Simulation summary

Crystal & Symmetry & Case & Functional & Remark & Result \\
\hline
Zr2CuAs4 & P-4m2 & - & SG4 & - & density of electronic states g(E) within roughly 0.4 eV on either side of the Fermi level 0.275 states/eV per atom \\
CaNiGa$_4$ & Pmma, orthorhombic & - & HSE06 hybrid DFT & - & density of electronic states g(E) within roughly 0.4 eV on either side of the Fermi level 0.250 states/eV per atom \\
Ti$_3$VC$_3$ & Cmcm, orthorhombic & - & r2SCAN meta-GGA & - & density of electronic states g(E) within roughly 0.4 eV on either side of the Fermi level 0.428 states/eV per atom \\
Hf$_2$Ge & I4/mcm, tetragonal & Zr$_\text{Hf}$ center, substituted fraction x = 1/16 & MS2 & - & density of electronic states g(E) within roughly 0.4 eV on either side of the Fermi level 0.443 states/eV per atom \\
D019 Mn$_3$Ga & - & Na$_\text{Mn}$ center, substituted fraction x = 1/18 & r²SCAN+rVV10 & not the ground state & density of electronic states g(E) within roughly 0.4 eV on either side of the Fermi level 0.705 states/eV per atom; degree of spin polarisation around E$_F$ -48.51 %; total magnetization of the cell 62.01 μB; largest atomic spin magnetic moment 3.821 μB \\
BaCaZnIn & F-43m, cubic & Na$_\text{Ca}$ center, substituted fraction x = 1/8 & HSE06 hybrid DFT & doubtful & density of electronic states g(E) within roughly 0.4 eV on either side of the Fermi level 0.651 states/eV per atom \\
ScAgGa & P31m, trigonal & Au$_\text{Ag}$ center (next to 3 Ga and 6 Sc), substituted fraction x = 1/9 & vdW-DF-C09 & - & density of electronic states g(E) within roughly 0.4 eV on either side of the Fermi level 0.476 states/eV per atom \\
Sn5Se5S & C2/m & - & DFT (PBEsol) & - & density of electronic states g(E) within roughly 0.4 eV on either side of the Fermi level 0.409 states/eV per atom \\
ScHfPtPd & F-43m, cubic & neutral V$_\text{Hf}$ center, calculated in a cell of 32 atoms & HSE06 hybrid DFT & - & density of electronic states g(E) within roughly 0.4 eV on either side of the Fermi level 0.477 states/eV per atom \\
LaAg2Al2 & Fmmm & - & HSE06 hybrid DFT & - & density of electronic states g(E) within roughly 0.4 eV on either side of the Fermi level 0.469 states/eV per atom \\
Sc$_3$Cu$_4$Sn$_2$ & P31m, trigonal & - & HSE06 hybrid DFT & - & density of electronic states g(E) within roughly 0.4 eV on either side of the Fermi level 0.442 states/eV per atom \\
Bi2Te3-type In$_2$Te$_3$ & - & Ti$_\text{In}$ center, substituted fraction x = 1/14 & rVV10 & - & density of electronic states g(E) within roughly 0.4 eV on either side of the Fermi level 0.417 states/eV per atom \\